DFT results

With HSE, we obtain for the (100) facet of BaRhIrSn2 [No. 119] (4.4 Å film) a calculated E_gap of 0.00 eV.
With GGA-PBEsol, we obtain for TaRh2Al [No. 139] (remark: without LO-TO splitting) a highest Γ-point phonon frequency of 312 cm^-1.
With r²SCAN, we obtain for the (001) facet of CaPdIn2 [No. 63] (3.9 Å film) a γ_surf of 1.11 J/m2.
With GGA-PBEsol, we obtain for InGaAl3Sb5 [Imm2] a harmonic mean of the directional hole effective masses of 0.108 m0, a G_VRH of 27.41 GPa, a Young's modulus (Voigt–Reuss–Hill average) of 69.74 GPa, a Hill-averaged Poisson ratio of 0.272 and an empirical Vickers hardness estimate of 4.139 GPa.